Calculated properties

1. Ag2InGaTe4 (space group I-4): Boltzmann equation in r2SCAN share of the lattice thermal conductivity that is tunnelling between modes at 300 K by the Boltzmann equation in r2SCAN 4.45 %, ratio of the best direction's lattice thermal conductivity to the worst's at 300 K by the Boltzmann equation in r2SCAN 1.04, lattice thermal conductivity in its worst direction at 300 K by the Boltzmann equation in r2SCAN 1.68 W/(m K), mean width of the phonons, as a share of their frequency, at 300 K by the Boltzmann equation in r2SCAN 4.00 %, mean lattice thermal conductivity at 300 K by the Boltzmann equation in r2SCAN 1.73 W/(m K), mean lattice thermal conductivity in r2SCAN at 300 K in grains of 20 nm 0.548 W/(m K)
2. CuMgGaTe$_{3}$ (copper magnesium gallium telluride) (space group Cm, No. 8): Boltzmann equation in r2SCAN+rVV10 share of the lattice thermal conductivity that is tunnelling between modes at 300 K by the Boltzmann equation in r2SCAN 0.56 %, ratio of the best direction's lattice thermal conductivity to the worst's at 300 K by the Boltzmann equation in r2SCAN 1.31, lattice thermal conductivity in its worst direction at 300 K by the Boltzmann equation in r2SCAN 6.73 W/(m K), mean width of the phonons, as a share of their frequency, at 300 K by the Boltzmann equation in r2SCAN 1.32 %, mean lattice thermal conductivity in r2SCAN with dispersion forces at 300 K 7.57 W/(m K)
3. Cu$_{2}$InAlTe$_{4}$ (copper indium aluminum telluride) (space group I$\bar{4}$, No. 82): Boltzmann equation in r2SCAN share of the lattice thermal conductivity that is tunnelling between modes at 300 K by the Boltzmann equation in r2SCAN 0.96 %, ratio of the best direction's lattice thermal conductivity to the worst's at 300 K by the Boltzmann equation in r2SCAN 1.07, lattice thermal conductivity in its worst direction at 300 K by the Boltzmann equation in r2SCAN 7.12 W/(m K), mean width of the phonons, as a share of their frequency, at 300 K by the Boltzmann equation in r2SCAN 1.24 %, mean lattice thermal conductivity in r2SCAN at 300 K 7.46 W/(m K)
4. CaHgO2 (space group R-3m): Boltzmann equation in r2SCAN share of the lattice thermal conductivity that is tunnelling between modes at 300 K by the Boltzmann equation in r2SCAN 0.99 %, ratio of the lattice thermal conductivity in r2SCAN at 300 K in the best direction to that in the worst 1.49, lattice thermal conductivity in r2SCAN at 300 K in the worst direction 14.49 W/(m K), mean width of the phonons, as a share of their frequency, in r2SCAN at 300 K 2.2 %, mean lattice thermal conductivity at 300 K by the Boltzmann equation in r2SCAN 16.84 W/(m K)
5. Sr4BiAsO (space group I4mm): Boltzmann equation in r2SCAN+rVV10 share of the lattice thermal conductivity that is tunnelling between modes at 300 K by the Boltzmann equation in r2SCAN 6.27 %, ratio of the best direction's lattice thermal conductivity to the worst's at 300 K by the Boltzmann equation in r2SCAN 1.36, lattice thermal conductivity in its worst direction at 300 K by the Boltzmann equation in r2SCAN 1.53 W/(m K), mean width of the phonons, as a share of their frequency, at 300 K by the Boltzmann equation in r2SCAN 2.90 %, mean lattice thermal conductivity in r2SCAN with dispersion forces at 300 K 1.9 W/(m K)
6. Sm$_{3}$GaO$_{6}$ (samarium gallium oxide) (space group Cmc2$_{1}$, No. 36): Boltzmann equation in r2SCAN share of the lattice thermal conductivity that is tunnelling between modes at 300 K by the Boltzmann equation in r2SCAN 6.80 %, ratio of the lattice thermal conductivity in r2SCAN at 300 K in the best direction to that in the worst 1.49, lattice thermal conductivity in r2SCAN at 300 K in the worst direction 4.19 W/(m K), mean width of the phonons, as a share of their frequency, in r2SCAN at 300 K 2.0 %, mean lattice thermal conductivity at 300 K by the Boltzmann equation in r2SCAN 5.12 W/(m K)
7. TiSiO$_{4}$ (titanium orthosilicate) (space group Cmmm, No. 65): Boltzmann equation in r2SCAN share of the lattice thermal conductivity that is tunnelling between modes at 300 K by the Boltzmann equation in r2SCAN 1.99 %, ratio of the lattice thermal conductivity in r2SCAN at 300 K in the best direction to that in the worst 1.75, lattice thermal conductivity in r2SCAN at 300 K in the worst direction 19.89 W/(m K), mean width of the phonons, as a share of their frequency, in r2SCAN at 300 K 1.9 %, mean lattice thermal conductivity at 300 K by the Boltzmann equation in r2SCAN 25.44 W/(m K)
8. Ga4SnSb2Se (space group I-42m): Boltzmann equation in r2SCAN share of the lattice thermal conductivity that is tunnelling between modes at 300 K by the Boltzmann equation in r2SCAN 0.92 %, ratio of the best direction's lattice thermal conductivity to the worst's at 300 K by the Boltzmann equation in r2SCAN 1.19, lattice thermal conductivity in its worst direction at 300 K by the Boltzmann equation in r2SCAN 8.67 W/(m K), mean width of the phonons, as a share of their frequency, at 300 K by the Boltzmann equation in r2SCAN 0.78 %, mean lattice thermal conductivity at 300 K by the Boltzmann equation in r2SCAN 9.78 W/(m K), mean lattice thermal conductivity in r2SCAN at 300 K in grains of 20 nm 2.32 W/(m K)
9. Ca$_{2}$CdSe$_{3}$ (calcium cadmium selenide) (space group Cc, No. 9): Boltzmann equation in r2SCAN+rVV10 share of the lattice thermal conductivity that is tunnelling between modes at 300 K by the Boltzmann equation in r2SCAN 9.43 %, ratio of the lattice thermal conductivity in r2SCAN with dispersion forces at 300 K in the best direction to that in the worst 1.22, lattice thermal conductivity in r2SCAN with dispersion forces at 300 K in the worst direction 1.56 W/(m K), mean width of the phonons, as a share of their frequency, in r2SCAN with dispersion forces at 300 K 2.4 %, mean lattice thermal conductivity at 300 K by the Boltzmann equation in r2SCAN 1.75 W/(m K)
10. corundum-type lutetium sulfide: Boltzmann equation in r2SCAN share of the lattice thermal conductivity that is tunnelling between modes at 300 K by the Boltzmann equation in r2SCAN 2.00 %, ratio of the best direction's lattice thermal conductivity to the worst's at 300 K by the Boltzmann equation in r2SCAN 1.29, lattice thermal conductivity in its worst direction at 300 K by the Boltzmann equation in r2SCAN 5.96 W/(m K), mean width of the phonons, as a share of their frequency, at 300 K by the Boltzmann equation in r2SCAN 1.72 %, mean lattice thermal conductivity at 300 K by the Boltzmann equation in r2SCAN 6.54 W/(m K)
11. HoBiO3 (space group R3c): Boltzmann equation in r2SCAN share of the lattice thermal conductivity that is tunnelling between modes at 300 K by the Boltzmann equation in r2SCAN 10.93 %, ratio of the best direction's lattice thermal conductivity to the worst's at 300 K by the Boltzmann equation in r2SCAN 1.06, lattice thermal conductivity in r2SCAN at 300 K in the worst direction 3.27 W/(m K), mean width of the phonons, as a share of their frequency, at 300 K by the Boltzmann equation in r2SCAN 4.12 %, mean lattice thermal conductivity at 300 K by the Boltzmann equation in r2SCAN 3.40 W/(m K)
12. Y$_{3}$RuO$_{6}$ (yttrium ruthenium oxide) (space group R$\bar{3}$, No. 148): Boltzmann equation in r2SCAN share of the lattice thermal conductivity that is tunnelling between modes at 300 K by the Boltzmann equation in r2SCAN 6.25 %, mean width of the phonons, as a share of their frequency, at 300 K by the Boltzmann equation in r2SCAN 1.69 %